Compound & Symmetry & Case & Functional & Remark & Energy of substitution [eV] \\
\hline
GeSi$_2$N$_4$ & Pm, No. 6 & B-on-Si substitution (B$_{\mathrm{Si}}$) (site 1 of 4), site fraction 1/8 & SevenNet-0 (machine-learned potential) & - & 2.38 \\
C49 zirconium disilicide & - & Sn-on-Si substitution (Sn$_{\mathrm{Si}}$) (next to 4 Si and 4 Zr), +1.2% biaxial strain in the (001) plane, 1/20 doping & DFT (r2SCAN) & doubtful: it includes the strain energy of another functional's geometry & 0.53 \\
ordered Mg$_{0.5}$Zn$_{0.5}$Se & P3m1, No. 156 & I-on-Se substitution (I$_{\mathrm{Se}}$) (site 2 of 6), site fraction 1/18 & PBE+D3(BJ) & doubtful: it includes the strain energy of another functional's geometry & 1.71 \\
LiPdGa$_2$ & Fm$\bar{3}$m, No. 225 & Au-on-Pd substitution (Au$_{\mathrm{Pd}}$), site fraction 1/8 & SevenNet-l3i5 (machine-learned potential) & - & 0.90 \\
Hf2S3Se & P3m1 & As substituting for S (site 3 of 3), 1 in 12 & vdW-DF-cx & doubtful: it includes the strain energy of another functional's geometry & 2.75 \\
Hg6Si2O7 & C2/m & Bi substituting for Si, 1 in 4 & DFT (LDA) & doubtful: it includes the strain energy of another functional's geometry & 8.50 \\
Hf3TaC2N2 & R-3m & Ti substituting for Hf (next to 6 N), 1 in 12 & DFT (PBE) & - & 0.23 \\
Mn$_2$IrGe & F$\bar{4}$3m, No. 216 & Sn-on-Ge substitution (Sn$_{\mathrm{Ge}}$), site fraction 1/8 & PET-OMat-S (machine-learned potential) & - & 0.80 \\